First-principles data

With DFT-r2SCAN, we obtain for FeBeSi (No. 107) an iron electric field gradient (V_zz) of -8.42 ×10²¹ V/m², a Fe-site field-gradient asymmetry parameter of 0.00, a beryllium electric field gradient (V_zz) of -0.13 ×10²¹ V/m², a Be-site field-gradient asymmetry parameter of 0.00, a Be quadrupolar coupling constant C_Q (absolute value) of 0.166 MHz and a Be NQR frequency ν_NQR (highest line) of 0.083 MHz.